According to r²SCAN+rVV10 with HSE06 band edges, B incorporated on the Te sublattice in Mg3CdTe4 (space group No. 215) (ordered alloy, at the chemical-potential limit that minimizes the defect formation energy, μ_B = -0.04 eV and μ_Te = -1.03 eV referenced to the elements) (remark: not checked against measurements) has a formation energy with the Fermi level at midgap of 4.95 eV. At the HSE06 on r²SCAN geometries level, an O atom (bonded to 1 In, 1 Ga and 2 Zn; 3.47 Å from the defect) (the higher in coupling of 2 such) at an O vacancy with one H 3.6 Å away (charge -1; as H on metal; the missing O was bonded to 4 Zn; the metals nearest to the vacant site are Zn at 1.6 Å, In at 1.6 Å, Zn at 1.9 Å, Zn at 3.3 Å and Zn at 3.5 Å) in amorphous InGaZnO_x (In/Ga/Zn molar ratio 1/3/6) (remark: such values missed their lab check; a learned potential made the glass; metals trap two of the electrons, and in HSE06 such forms are almost never as stable as charge +1; the sign means little, as η is near 1) shows an electric quadrupole coupling constant C_Q of the O-17 nucleus of 3.16 MHz. At the binary-encounter-Bethe (BEB) theory on G0W0 levels//ωB97X-D3(BJ) level, gaseous Hf(NEtMe)4 (name: tetrakis(ethylmethylamido)hafnium (TEMAH)) (remark: not checked against measurements) shows a 8 eV total electron ionisation (EI) cross-section of 0.149 Å², a 10 eV total electron ionisation (EI) cross-section of 1.67 Å², a 12 eV total electron ionisation (EI) cross-section of 3.65 Å², a 15 eV total electron ionisation (EI) cross-section of 9.01 Å², a 20 eV total electron ionisation (EI) cross-section of 20.7 Å² and a 30 eV total electron ionisation (EI) cross-section of 37.2 Å². According to RPBE, a N3≡Ga• dangling bond near the SiO2/Al0.25Ga0.75N polar-face interfaces (0.6 Å into the Al0.25Ga0.75N from interface 1, the metal face, (0001), of Al0.25Ga0.75N against SiO2, total charge 0, reaction: Ga• + H2O → Ga-OH + H) (remark: one path at one site in one model; the released atom ends up bonded, not free; not checked against measurements) has an EIS relative to neutral DB + H2O(g) of -1.27 eV. According to HSE06 ΔSCF on r²SCAN geometries, an O atom (of a hydroxyl; neighbours Ga at 2.16 Å (which has 5 O), In at 2.20 Å (6 O), In at 2.20 Å (6 O); H at 0.969 Å; 0.97 Å from the defect) at an O vacancy holding two H (charge +2; as one H on metal and a hydroxyl; the missing O was bonded to 4 In; nearest metals In at 2.1 Å, In at 2.5 Å, In at 2.6 Å, In at 3.1 Å and In at 3.7 Å) in amorphous InGaZnO_x (In/Ga/Zn molar ratio 3/1/1) (remark: a learned potential made the glass; without the cell's charged background, about 0.2 eV higher per unit of positive charge) has an O 1s core-level shift (CLS) from the mean O binding energy in the pristine film of 1.81 eV. According to r2SCAN, the substitutional Cu-Cu pair on Ru sites in Ru (space group No. 194) (cell with 96 lattice sites, actual separation 2.63 Å, nominal site separation 2.65 Å, 4 mutual host neighbours) has a relaxation volume difference ΔΩ_rel (pair minus sum of isolated defects) of -0.1 Å^3, a largest displacement among the host lattice atoms of 0.02 Å, a Bader charge on Cu of 0.06 e, a minimum Cu-Ru distance of 2.64 Å and an off-centre shift of copper relative to its lattice site of 0.01 Å. At the PBEsol ΔSCF on r²SCAN+rVV10 geometries level, a Cr atom (bonded to 6 C) of intact adsorbed Cr(CO)6 on hydroxylated monoclinic HfO2(-111), with 2.3 terminal OH and 2.3 bridging OH per nm² (coverage 0.76 per nm²) (remark: not checked against measurements; a bond of the surface opens; less sure for a transition metal in a compound) shows a Cr 2p3/2 core-level shift with respect to Cr bound to 6 C atoms in gaseous Cr(CO)6 of -1.82 eV. At the r²SCAN ΔSCF on HSE06 geometries level, an O atom (bonded to 2 Al at 1.83 to 1.89 Å and 1 Ga at 1.91 Å; 2.5 Å from the defect's centre; 1.0 Å into the amorphous Al2O3 from the interface at the Ga face (0001) of Al0.25Ga0.75N) at an O vacancy (charge 0; 3.0 Å into the amorphous Al2O3 from the interface at the Ga face (0001) of Al0.25Ga0.75N) in a stack of Al2O3 on (0001) Al0.25Ga0.75N (remark: atoms' shifts narrowly missed their lab check; one small model of the interface; the glass has partly ordered) shows an O 1s binding energy shift with respect to the same atom without the defect of -0.28 eV. According to harmonic transition-state theory on RPBE//rev-vdW-DF2, the reaction CuI* + H* → Cu* + HI* on Al-terminated θ-CuAl2(001) precovered with 19.2 H per nm² (periodic surface cell of 1.46 square nanometres) (remark: the surface itself rearranges; the layer rearranges into a higher form than its reference, and a lower one may exist; the path's real top is probably higher; only an estimate, as no saddle converged) has a log10 kb (s⁻¹ per site, unit coverages) at 300 °C of 4.9. According to LAK on r²SCAN geometries, a Zn atom (with a share of the trapped electrons; neighbours O at 1.90, 1.97 and 2.03 Å; nearest metal Ga at 2.46 Å; 1.51 Å from the defect) at an O vacancy (charge 0; the missing O was bonded to 2 Ga and 1 Zn; nearest metals Zn at 1.5 Å, Ga at 1.6 Å, Ga at 1.8 Å, Ga at 3.1 Å and Ga at 3.3 Å) in amorphous ternary oxide containing gallium and zinc in a mole ratio of 2 to 1 (remark: such values missed their lab check; a learned potential made the glass; the sign means little, as η is near 1) has a zinc-67 quadrupolar coupling C_Q of 16.1 MHz and an asymmetry parameter η of the electric field gradient tensor of 0.93. According to PBEsol + Landauer transport, interstitial fluorine at the Σ3 (111)[1-10] symmetric tilt grain boundary in NiAl with the CsCl structure (solute concentration per unit boundary area: 1.76 nm⁻²) (remark: the same calculation in r2SCAN missed its lab check on pure metals' clean boundaries; may not be converged) has an additional specific resistance due to the solute of 0.335 fΩ m² and a resistance-area product of 1.01 fΩ m². According to HISS, an As vacancy near the interface of Al2O3 on cation-terminated In0.5Ga0.5As(001) (depth 4.9 Å into In0.5Ga0.5As from interface 1 (top cation-terminated In0.5Ga0.5As(001)/Al2O3 interface), bonded to 2 Ga and 2 In) (remark: one site in one model; shallow levels aren't counted; includes a wider rearrangement of the stack) has a defect charge q stable over the whole In0.5Ga0.5As bandgap of 1 e. At the rev-vdW-DF2 level, interstitial N in the subsurface region of the Mo/Si-terminated tetragonal MoSi2(110) surface (1.9 N atoms/nm², lowest-energy site within 2.15 Å below the surface) (remark: this method missed its lab check on pure metals; a host atom moved far off its site) shows a formation energy of absorbed N from gas-phase NH3 with 3/2 H2(g) as by-product (negative means exothermic) of 1.54 eV and an energy difference ΔE with respect to N at the surface adsorption site of 1.98 eV. At the r2SCAN level, a Zn atom (bonded to 3 O; to 4 O without the defect; 1.65 Å from the defect) at an O vacancy holding one H (charge -1; as H on metal; the missing O was bonded to 4 Zn; nearest metals Zn at 1.6 Å, Zn at 1.7 Å, Zn at 1.7 Å, Zn at 2.2 Å and Zn at 3.5 Å) in amorphous Ga-Zn oxide (Ga:Zn = 1:5) (remark: such values missed their lab check; a learned potential made the glass; metals trap two of the electrons, and in HSE06 such forms are almost never as stable as charge +1) shows a zinc-67 quadrupolar coupling C_Q of -12.0 MHz and an asymmetry parameter η of the electric field gradient tensor of 0.52. According to optB88-vdW//rev-vdW-DF2, the reaction SiH3CH3* → SiH2CH3* + H* on Ru/Si-terminated CsCl-type RuSi(110) precovered with 8.2 CH3 per nm² (0.97 nm² cell) (remark: the same calculation in rev-vdW-DF2 missed its lab check on clean surfaces' barriers; the surface itself rearranges; the layer rearranges into a higher form than its reference, and a lower one may exist) has an ETS − EIS, with the adsorbed reactant as initial state of 0.30 eV, a reverse reaction barrier with respect to separately adsorbed products of 0.57 eV, an apparent activation energy relative to the gas-phase reactant of 0.00 eV and a ΔETS relative to the clean surface (gas-phase reference for both) of 1.10 eV. At the rev-vdW-DF2 level, CCHCHCC adsorbed on Si/Ti-terminated Ti5Si3(0001) shows a ΔWF on adsorption, 1.44 nm² per adsorbate of -0.10 eV and a maximum harmonic vibrational wavenumber of the adsorbate of 3046 cm⁻¹. According to r²SCAN on HSE06 geometries, Cu on Si's site in 3C-SiC (space group F-43m) (3C polytype, charge -1, spin 1, about C3v symmetry, nucleus: Si with 4 C at 1.82 to 1.90 Å, 3.03 Å from the atom with the most spin, mean of 3 alike) (remark: the isotropic part lacks core polarization) has an isotropic ²⁹Si hyperfine parameter A_iso of -5.39 MHz and a ²⁹Si anisotropic hyperfine parameter b (with A∥ = a + 2b) of -0.73 MHz. At the rev-vdW-DF2 level, inward migration of O at the N-terminated (10-11) surface of ε-TaN (weakest-bound atom of a 4.8 atoms/nm² O adlayer (4 per supercell), from its preferred adsorption site to its preferred subsurface site in the top 2.15 Å, others still adsorbed) (remark: not checked against measurements; the saddle leads to a state with a displaced host atom; the saddle leads to a state with another adatom moved) shows an overall electronic energy barrier (w/o ZPVE) of 3.26 eV, a zero-point energy correction to the barrier of -0.02 eV and a preexponential factor A at 300 °C of 6.8e+12 s⁻¹. At the RPBE//r²SCAN+rVV10 level, the reaction H2(g) + C2H5* → H* + C2H6(g) (exchange with a surface group; the molecule's H atom bonds to the surface group's C atom, and the rest of the molecule stays on the surface) at a surface Al atom on otherwise clean AlN(10-10) (a neighbouring N bears H, 1.23 nm² cell) (remark: not checked against measurements) shows a forward reaction barrier from the adsorbed state of 0.80 eV, an ETS − E(separated reactants) of 0.74 eV and a reverse barrier height with respect to the products in their adsorbed state of 1.20 eV. At the ωB97M-V//ωB97X-D3(BJ) level, the gas-phase protolysis TaBr3Cl2 + HCl → TaBr2Cl3 + HBr (remark: this method missed its lab check on transition metals' reaction enthalpies) shows an enthalpy of reaction at 298 K of -3.2 kJ mol⁻¹, a Gibbs free energy of the products relative to the reactants at 100 °C and 1 bar of -7.5 kJ mol⁻¹, a Gibbs free energy of the products relative to the reactants at 200 °C and 1 bar of -8.8 kJ mol⁻¹, a Gibbs free energy of the products relative to the reactants at 300 °C and 1 bar of -10.0 kJ mol⁻¹ and a Gibbs free energy of the products relative to the reactants at 400 °C and 1 bar of -11.3 kJ mol⁻¹. At the r2SCAN level, a Si vacancy near the interface in a HfO2/SiO2/Si(110) stack (2.8 Å inside the Si from Si/SiO2 interface 1 (top (110) face of Si), site with 4 bonds to Si) (remark: one site in one model; includes a wider rearrangement of the stack; not converged with the cell's size; the same calculation in HSE06 missed its lab check) shows a disproportionation energy U_eff for 2 D^q → D^(q+1) + D^(q−1), q = +1 of -0.37 eV. At the ωB97M-V//ωB97X-D3(BJ) level, the exchange reaction NbF5(g) + BBr3(g) → NbBrF4(g) + BBr2F(g) shows a ratio of the Eckart tunneling-corrected to the uncorrected rate constant for the highest TS at 100 °C of 1, a ratio of the Eckart tunneling-corrected to the uncorrected rate constant for the highest TS at 200 °C of 1, a ratio of the Eckart tunneling-corrected to the uncorrected rate constant for the highest TS at 300 °C of 1 and a ratio of the Eckart tunneling-corrected to the uncorrected rate constant for the highest TS at 400 °C of 1. According to optB86b-vdW on r²SCAN geometries, niobium impurity atoms dissolved in W2C (space group No. 162) (chemical potentials bounded by the elemental phases or spontaneous vacancy formation, competing compounds not considered) (remark: not checked against measurements) has a Q_int (equilibrium, W-rich, from the most stable site) of 7.81 eV and a Q_int (equilibrium, C-rich, from the most stable site) of 7.88 eV. According to binary-encounter-Bethe (BEB) theory on G0W0 levels//ωB97X-D3(BJ), gaseous GeCl2(NH3) (name: amminedichlorogermanium) (remark: this method missed its lab check) has a maximum total ionisation cross section by electron impact of 14.5 Å². According to DD-PBE0 on HSE06 geometries, a defect pair of Sn incorporated on the Ga sublattice and Fe incorporated on the Ga sublattice in beta-Ga2O3 (charge +1, spin 5/2, on the Ga site with 6 O at a mean 2.00 Å and the Ga site with 6 O at a mean 2.00 Å, about C1 symmetry, nucleus: Fe with 6 O at 1.93 to 2.18 Å, part of the defect and with the most spin) (remark: transition-metal guests' couplings missed their lab check; the orbital term is left out, and may be large) has an A_iso(⁵⁷Fe) of -21.0 MHz and a ⁵⁷Fe dipolar hyperfine parameter A_dip (A∥ = A_iso + 2A_dip) of 0.10 MHz. At the LAK on r²SCAN geometries level, a Zn atom (bonded to 4 O; to 5 O without the defect; 2.26 Å from the defect) at an O vacancy (charge +2; the missing O was bonded to 4 Zn; nearest metals Zn at 1.9 Å, Zn at 1.9 Å, Zn at 2.1 Å, Zn at 2.3 Å and Zn at 3.4 Å) in amorphous In-Zn oxide (In:Zn = 1:5) (remark: such values missed their lab check; a learned potential made the glass; includes a lasting rearrangement of the glass) shows a zinc-67 quadrupolar coupling C_Q of 37.5 MHz. According to r2SCAN, an O atom (bonded to 2 In and 1 Zn at 1.93 to 2.07 Å) in amorphous InGaZnO_x (In/Ga/Zn molar ratio 2/1/3) (non-defective cell, melt-quench realization 5) (remark: such values missed their lab check; a learned potential made the glass) has an electric quadrupole coupling constant C_Q of the O-17 nucleus of 5.31 MHz and an asymmetry parameter η of the electric field gradient tensor of 0.27. At the r²SCAN+rVV10 level, the Mo(110)/w-Al0.67Sc0.33N(0001)/Mo(110) capacitor in short circuit (8 cation planes thick, ordered alloy with zigzag chains of the rarer cation, bcc Mo strained to fit the film, abrupt single-domain model, with Hf in place of all the outermost cations at its top interface, polarized away from the top interface) (remark: the same calculation in HSE06 missed its lab check) shows an electron injection barrier at the electrode from which the polarization points away of 0.94 eV, a conduction-band offset from the electrode Fermi level (P toward the interface) of 1.42 eV, a p-type Schottky barrier with polarisation pointing away from the interface of 2.37 eV and a hole injection barrier at the electrode to which the polarization points of 1.89 eV. According to ωB97X-D3(BJ), the gas-phase proton-transfer reaction PtF6 + HCl → PtClF5 + HF has a reaction entropy change ΔS at 298 K and a pressure of 1 bar of 15.2 J/(mol K) and a ZPE contribution to the enthalpy of reaction of 2.6 kJ mol⁻¹. According to PBEsol on r²SCAN geometries, Mo on Ni's site in Ni2Al3 (space group P-3m1) (remark: not checked against measurements) has a dissolution energy of Mo with elemental bulk Mo and Ni as reference states of 3.24 eV. According to LAK on r²SCAN geometries, an H atom (of a hydroxyl; nearest O at 1.016 and 1.54 Å; its O has Ga at 1.81 Å (which has 4 O), Ga at 1.90 Å (4 O)) at interstitial H (charge -1; as a hydroxyl; nearest metals Ga at 2.4 Å, Ga at 2.6 Å, Ga at 2.6 Å, In at 2.7 Å and In at 3.4 Å) in amorphous ternary oxide containing indium and gallium in a mole ratio of 1 to 1 (remark: such values missed their lab check, which had only other elements; a learned potential made the glass; metals trap two of the electrons, and in HSE06 such forms are almost never as stable as charge +1) has a ²H quadrupole coupling constant C_Q of 0.151 MHz and an asymmetry parameter η of the electric field gradient tensor of 0.17. At the rev-vdW-DF2//r²SCAN+rVV10 level, the reaction Zr* + 4 F* + HCOOH(g) → Zr vacancy + ZrF3(HCOO)(g) + HF(g) at a top Zr atom (originally bonded to 6 F; already out on the surface, 6.4 Å from its lattice site) on surface-fluorinated monoclinic ZrO2(-111) (F coverage: 18.0 atoms/nm²) (restructured surface, 1.33 nm² supercell) (remark: r2SCAN+rVV10 missed its lab check on which materials etch; the surface has many rebuilt forms, and lower ones may exist; the surface is metastable, as it has a lower form) shows an overall reaction energy per removed atom of 2.30 eV.